Simulation summary

DFT-r2SCAN run on a-In-Zn-O (cation ratio In:Zn = 1:2), O atom (bonded to 2 In and 2 Zn; 3.27 Å from the defect) at an O vacancy (charge 0; the missing O was bonded to 4 Zn; nearest metals Zn at 1.6 Å, Zn at 1.7 Å, Zn at 1.8 Å, Zn at 2.4 Å and Zn at 3.4 Å) (remark: not checked against measurements; a learned potential made the glass; with the core hole its sign may differ) finished: initial-state O 1s binding energy relative to the average for oxygen in the defect-free film = 0.07 eV, O 1s BE shift (initial state only, same atom, defective minus pristine) = -0.10 eV
DFT-r2SCAN run on amorphous In-Ga-Zn-O (In:Ga:Zn = 2:1:2), O atom (bonded to 3 In and 1 Zn; 3.64 Å from the defect) at an O vacancy holding two H (charge +2; as one H on metal and a hydroxyl; the missing O was bonded to 2 In and 1 Zn; nearest metals In at 1.8 Å, Zn at 2.5 Å, Zn at 2.7 Å, In at 2.8 Å and Zn at 3.2 Å) (remark: not checked against measurements; a learned potential made the glass; the structure isn't a minimum in HSE06; includes a lasting rearrangement of the glass; without the cell's charged background, about 0.2 eV higher per unit of positive charge; with the core hole its sign may differ) finished: initial-state O 1s binding energy relative to the average for oxygen in the defect-free film = 0.56 eV, O 1s BE shift (initial state only, same atom, defective minus pristine) = 0.07 eV
DFT-r2SCAN run on a-In-Ga-O (cation ratio In:Ga = 1:1), O atom (bonded to 1 In and 2 Ga; to 2 In and 2 Ga without the defect; 2.48 Å from the defect) at interstitial H (charge -1; as a hydroxyl; nearest metals In at 2.5 Å, In at 2.5 Å, In at 2.6 Å, In at 2.8 Å and Ga at 3.0 Å) (remark: not checked against measurements; a learned potential made the glass; metals trap two of the electrons, and in HSE06 such forms are almost never as stable as charge +1; includes a lasting rearrangement of the glass; without the cell's charged background, about 0.2 eV higher per unit of positive charge; with the core hole its sign may differ) finished: initial-state O 1s binding energy relative to the average for oxygen in the defect-free film = 0.00 eV, O 1s BE shift (initial state only, same atom, defective minus pristine) = -0.28 eV
DFT-r2SCAN run on amorphous-phase In2O3, O atom (bonded to 4 In; 3.27 Å from the defect) at interstitial H (charge -1; as a hydroxyl; nearest metals In at 2.6 Å, In at 2.7 Å, In at 2.7 Å, In at 2.9 Å and In at 3.5 Å) (remark: not checked against measurements; a learned potential made the glass; it may ionize in a larger cell; metals trap two of the electrons, and in HSE06 such forms are almost never as stable as charge +1; includes a lasting rearrangement of the glass; without the cell's charged background, about 0.2 eV higher per unit of positive charge; with the core hole its sign may differ) finished: initial-state O 1s binding energy relative to the average for oxygen in the defect-free film = -0.07 eV, O 1s BE shift (initial state only, same atom, defective minus pristine) = 0.05 eV
DFT-r2SCAN run on amorphous In-Ga-Zn-O (In:Ga:Zn = 1:2:1), O atom (bonded to 3 Ga; 1.65 Å from the defect) at interstitial H (charge +1; as a hydroxyl; nearest metals Ga at 2.3 Å, In at 2.6 Å, Ga at 2.8 Å, Ga at 2.8 Å and Ga at 2.9 Å) (remark: not checked against measurements; a learned potential made the glass; without the cell's charged background, about 0.2 eV higher per unit of positive charge; with the core hole its sign may differ) finished: initial-state O 1s binding energy relative to the average for oxygen in the defect-free film = 0.36 eV, O 1s BE shift (initial state only, same atom, defective minus pristine) = 0.45 eV
DFT-r2SCAN run on a-In-Ga-O (cation ratio In:Ga = 2:1), O atom (bonded to 2 In and 1 Ga; 3.45 Å from the defect) at interstitial H (charge +1; as a hydroxyl; nearest metals In at 2.3 Å, Ga at 2.4 Å, Ga at 2.7 Å, In at 3.0 Å and In at 3.2 Å) (remark: not checked against measurements; a learned potential made the glass; without the cell's charged background, about 0.2 eV higher per unit of positive charge; with the core hole its sign may differ) finished: initial-state O 1s binding energy relative to the average for oxygen in the defect-free film = 0.01 eV, O 1s BE shift (initial state only, same atom, defective minus pristine) = 0.16 eV
DFT-r2SCAN run on amorphous In-Ga-Zn-O (In:Ga:Zn = 4:2:3), O atom (bonded to 2 In, 1 Ga and 1 Zn; 3.50 Å from the defect) at an O vacancy with one H 2.7 Å away (charge -1; as H on metal; the missing O was bonded to 1 In, 1 Ga and 1 Zn; the metals nearest to the vacant site are Zn at 1.8 Å, In at 1.8 Å, In at 2.8 Å, In at 2.9 Å and Ga at 3.1 Å) (remark: not checked against measurements; a learned potential made the glass; metals trap two of the electrons, and in HSE06 such forms are almost never as stable as charge +1; without the cell's charged background, about 0.2 eV higher per unit of positive charge; with the core hole its sign may differ) finished: initial-state O 1s binding energy relative to the average for oxygen in the defect-free film = -0.14 eV, O 1s BE shift (initial state only, same atom, defective minus pristine) = -0.06 eV
DFT-r2SCAN run on amorphous In-Ga-Zn oxide (In:Ga:Zn = 2:3:1), O atom (bonded to 2 In, 1 Ga and 1 Zn; 3.39 Å from the defect) at interstitial H (charge -1; as H on metal; nearest metals Zn at 1.6 Å, Ga at 1.7 Å, Ga at 3.2 Å, Ga at 3.5 Å and Zn at 3.6 Å) (remark: not checked against measurements; a learned potential made the glass; usually not the lowest form at this charge; without the cell's charged background, about 0.2 eV higher per unit of positive charge; with the core hole its sign may differ) finished: initial-state O 1s binding energy relative to the average for oxygen in the defect-free film = 0.19 eV, O 1s BE shift (initial state only, same atom, defective minus pristine) = 0.45 eV
DFT-r2SCAN run on a-Ga-Zn-O (cation ratio Ga:Zn = 1:2), O atom (bonded to 1 Ga and 3 Zn; 3.87 Å from the defect) at an O vacancy (charge 0; the missing O was bonded to 1 Ga and 3 Zn; nearest metals Ga at 1.4 Å, Zn at 1.6 Å, Zn at 2.2 Å, Zn at 2.3 Å and Zn at 3.2 Å) (remark: not checked against measurements; a learned potential made the glass; with the core hole its sign may differ) finished: initial-state O 1s binding energy relative to the average for oxygen in the defect-free film = -0.09 eV, O 1s BE shift (initial state only, same atom, defective minus pristine) = 0.14 eV
DFT-r2SCAN run on a-Ga-Zn-O (cation ratio Ga:Zn = 1:1), O atom (bonded to 1 Ga and 3 Zn; 2.42 Å from the defect) at interstitial H (charge -1; as H on metal; nearest metals Zn at 1.7 Å, Ga at 1.8 Å, Zn at 2.6 Å, Ga at 2.7 Å and Zn at 2.7 Å) (remark: not checked against measurements; a learned potential made the glass; usually not the lowest form at this charge; without the cell's charged background, about 0.2 eV higher per unit of positive charge; with the core hole its sign may differ) finished: initial-state O 1s binding energy relative to the average for oxygen in the defect-free film = 0.22 eV, O 1s BE shift (initial state only, same atom, defective minus pristine) = -0.39 eV
DFT-r2SCAN run on amorphous In-Ga oxide (In:Ga = 3:1), O atom (bonded to 3 In; 2.65 Å from the defect) at an O vacancy holding two H (charge 0; as two H on metals; the missing O was bonded to 3 In and 1 Ga; nearest metals In at 2.1 Å, Ga at 2.2 Å, In at 2.3 Å, In at 2.4 Å and In at 3.3 Å) (remark: not checked against measurements; a learned potential made the glass; with the core hole its sign may differ) finished: initial-state O 1s binding energy relative to the average for oxygen in the defect-free film = -0.51 eV, O 1s BE shift (initial state only, same atom, defective minus pristine) = -0.19 eV
DFT-r2SCAN run on amorphous In-Ga-Zn-O (In:Ga:Zn = 1:4:1), O atom (bonded to 3 Ga; 3.64 Å from the defect) at an O vacancy (charge +2; the missing O was bonded to 1 In, 2 Ga and 1 Zn; nearest metals Ga at 1.9 Å, Zn at 2.2 Å, In at 2.3 Å, Ga at 2.4 Å and Ga at 3.5 Å) (remark: not checked against measurements; a learned potential made the glass; includes a lasting rearrangement of the glass; without the cell's charged background, about 0.2 eV higher per unit of positive charge; with the core hole its sign may differ) finished: initial-state O 1s binding energy relative to the average for oxygen in the defect-free film = -0.21 eV, O 1s BE shift (initial state only, same atom, defective minus pristine) = -0.19 eV
DFT-r2SCAN run on amorphous In-Ga-Zn-O (In:Ga:Zn = 1:3:6), O atom (bonded to 1 Ga and 3 Zn; 3.48 Å from the defect) at an O vacancy holding one H (charge -1; as H on metal; the missing O was bonded to 4 Zn; nearest metals Zn at 1.6 Å, Zn at 1.8 Å, Zn at 1.8 Å, Zn at 2.3 Å and Zn at 3.1 Å) (remark: not checked against measurements; a learned potential made the glass; metals trap two of the electrons, and in HSE06 such forms are almost never as stable as charge +1; without the cell's charged background, about 0.2 eV higher per unit of positive charge; with the core hole its sign may differ) finished: initial-state O 1s binding energy relative to the average for oxygen in the defect-free film = 0.16 eV, O 1s BE shift (initial state only, same atom, defective minus pristine) = -0.27 eV
DFT-r2SCAN run on a-Ga-Zn-O (cation ratio Ga:Zn = 2:1), O atom (bonded to 2 Ga and 1 Zn; 2.97 Å from the defect) at an O vacancy (charge +2; the missing O was bonded to 2 Ga and 1 Zn; nearest metals Zn at 2.2 Å, Ga at 2.9 Å, Ga at 3.4 Å, Ga at 3.4 Å and Zn at 3.4 Å) (remark: not checked against measurements; a learned potential made the glass; includes a lasting rearrangement of the glass; without the cell's charged background, about 0.2 eV higher per unit of positive charge; with the core hole its sign may differ) finished: initial-state O 1s binding energy relative to the average for oxygen in the defect-free film = -0.26 eV, O 1s BE shift (initial state only, same atom, defective minus pristine) = -0.10 eV
DFT-r2SCAN run on amorphous In-Ga-Zn-O (In:Ga:Zn = 2:1:3), O atom (bonded to 4 In and 1 Zn; to 3 In and 1 Zn without the defect; 3.55 Å from the defect) at an O vacancy (charge +2; the missing O was bonded to 2 In and 2 Zn; nearest metals In at 2.3 Å, In at 2.6 Å, Zn at 2.7 Å, Zn at 3.0 Å and Zn at 3.1 Å) (remark: not checked against measurements; a learned potential made the glass; without the cell's charged background, about 0.2 eV higher per unit of positive charge; with the core hole its sign may differ) finished: initial-state O 1s binding energy relative to the average for oxygen in the defect-free film = 0.22 eV, O 1s BE shift (initial state only, same atom, defective minus pristine) = 0.28 eV
DFT-r2SCAN run on amorphous In-Ga oxide (In:Ga = 1:5), O atom (bonded to 1 In and 2 Ga; 3.14 Å from the defect) at an O vacancy with two H 4.0 and 5.8 Å away (charge +2; as one H on metal and a hydroxyl; the missing O was bonded to 3 Ga; the metals nearest to the vacant site are Ga at 2.1 Å, Ga at 2.2 Å, Ga at 2.6 Å, Ga at 2.8 Å and Ga at 3.0 Å) (remark: not checked against measurements; a learned potential made the glass; includes a lasting rearrangement of the glass; without the cell's charged background, about 0.2 eV higher per unit of positive charge; with the core hole its sign may differ) finished: initial-state O 1s binding energy relative to the average for oxygen in the defect-free film = 0.43 eV, O 1s BE shift (initial state only, same atom, defective minus pristine) = 0.19 eV
DFT-r2SCAN run on a-In-Zn-O (cation ratio In:Zn = 5:1), O atom (bonded to 4 In; 2.61 Å from the defect) at interstitial H (charge +1; as a hydroxyl; nearest metals Zn at 2.4 Å, In at 2.6 Å, In at 2.7 Å, In at 3.0 Å and In at 3.1 Å) (remark: not checked against measurements; a learned potential made the glass; without the cell's charged background, about 0.2 eV higher per unit of positive charge; with the core hole its sign may differ) finished: initial-state O 1s binding energy relative to the average for oxygen in the defect-free film = -0.16 eV, O 1s BE shift (initial state only, same atom, defective minus pristine) = 0.04 eV
DFT-r2SCAN run on amorphous In-Zn oxide (In:Zn = 2:1), O atom (bonded to 3 In; to 4 In without the defect; 2.00 Å from the defect) at an O vacancy (charge +2; the missing O was bonded to 3 In; nearest metals In at 2.0 Å, In at 2.0 Å, In at 2.2 Å, In at 3.4 Å and In at 3.4 Å) (remark: not checked against measurements; a learned potential made the glass; without the cell's charged background, about 0.2 eV higher per unit of positive charge; with the core hole its sign may differ) finished: initial-state O 1s binding energy relative to the average for oxygen in the defect-free film = 0.00 eV, O 1s BE shift (initial state only, same atom, defective minus pristine) = 0.21 eV
DFT-r2SCAN run on amorphous In-Ga-Zn-O (In:Ga:Zn = 10:1:1), O atom (bonded to 4 In; 2.90 Å from the defect) at two interstitial H from a split H2 (charge 0; as one H on metal and a hydroxyl; the metals nearest to either H are In at 1.9 Å, In at 2.0 Å, In at 2.5 Å, In at 2.6 Å and In at 2.7 Å) (remark: not checked against measurements; a learned potential made the glass; with the core hole its sign may differ) finished: initial-state O 1s binding energy relative to the average for oxygen in the defect-free film = 0.40 eV, O 1s BE shift (initial state only, same atom, defective minus pristine) = 0.08 eV
DFT-r2SCAN run on amorphous In-Ga-Zn-O (In:Ga:Zn = 5:1:6), O atom (bonded to 2 In and 2 Zn; 3.64 Å from the defect) (the lower in shift of 2 such) at an O vacancy with one H 3.2 Å away (charge -1; as H on metal; the missing O was bonded to 1 In, 1 Ga and 1 Zn; the metals nearest to the vacant site are In at 1.7 Å, In at 2.0 Å, In at 2.3 Å, Zn at 2.3 Å and Zn at 3.7 Å) (remark: not checked against measurements; a learned potential made the glass; the structure isn't a minimum in HSE06; metals trap two of the electrons, and in HSE06 such forms are almost never as stable as charge +1; without the cell's charged background, about 0.2 eV higher per unit of positive charge; with the core hole its sign may differ) finished: initial-state O 1s binding energy relative to the average for oxygen in the defect-free film = 0.17 eV, O 1s BE shift (initial state only, same atom, defective minus pristine) = -0.01 eV
DFT-r2SCAN run on a-Ga-Zn-O (cation ratio Ga:Zn = 5:1), O atom (bonded to 3 Ga; 2.59 Å from the defect) at interstitial H (charge -1; as H on metal; nearest metals Zn at 1.7 Å, Ga at 1.7 Å, Zn at 2.5 Å, Ga at 2.9 Å and Ga at 3.1 Å) (remark: not checked against measurements; a learned potential made the glass; usually not the lowest form at this charge; without the cell's charged background, about 0.2 eV higher per unit of positive charge; with the core hole its sign may differ) finished: initial-state O 1s binding energy relative to the average for oxygen in the defect-free film = -0.60 eV, O 1s BE shift (initial state only, same atom, defective minus pristine) = -0.26 eV
DFT-r2SCAN run on a-In-Ga-O (cation ratio In:Ga = 1:2), interstitial H (charge -1) (remark: not checked against measurements; a learned potential made the glass; without the cell's charged background, about 0.2 eV higher per unit of positive charge; with the core hole its sign may differ; some sites include a lasting rearrangement of the glass; most sites probably have a lower form) finished: initial-state O 1s binding energy shift (averaged over O atoms within 4 Å of the defect, relative to the same atoms in the defect-free structure, mean of 32 sites) = -0.12 eV, initial-state O 1s BE shift (avg. over O within 4 Å of the defect vs. same atoms without it, min. of 32 sites) = -0.25 eV, initial-state O 1s core-level shift (CLS) in binding energy, averaged over O within a 4 Å radius of the defect versus the same atoms in the pristine host, highest among 32 defect sites = 0.09 eV
DFT-r2SCAN run on a-Ga-Zn-O (cation ratio Ga:Zn = 1:5), O atom (bonded to 1 Ga and 3 Zn; 3.51 Å from the defect) at interstitial H (charge +1; as a hydroxyl; nearest metals Ga at 2.4 Å, Zn at 2.4 Å, Zn at 2.5 Å, Ga at 2.6 Å and Zn at 2.7 Å) (remark: not checked against measurements; a learned potential made the glass; without the cell's charged background, about 0.2 eV higher per unit of positive charge; with the core hole its sign may differ) finished: initial-state O 1s binding energy relative to the average for oxygen in the defect-free film = 0.74 eV, O 1s BE shift (initial state only, same atom, defective minus pristine) = 0.12 eV
DFT-r2SCAN run on amorphous-phase Ga2O3, O atom (bonded to 3 Ga; 2.62 Å from the defect) at an O vacancy holding two H (charge 0; as two H on metals; the missing O was bonded to 3 Ga; nearest metals Ga at 1.7 Å, Ga at 2.1 Å, Ga at 2.9 Å, Ga at 3.2 Å and Ga at 3.5 Å) (remark: not checked against measurements; a learned potential made the glass; with the core hole its sign may differ) finished: initial-state O 1s binding energy relative to the average for oxygen in the defect-free film = 0.18 eV, O 1s BE shift (initial state only, same atom, defective minus pristine) = 0.39 eV